{"compound": "W3VZr2Si3", "space_group": "Amm2", "method": "LAK", "remark": "doubtful: it includes the strain energy of another functional's geometry", "energy of formation [eV/atom]": -0.37}
{"compound": "WHf3O8", "space_group": "P1", "method": "DFT (PBEsol)", "energy of formation [eV/atom]": -3.17}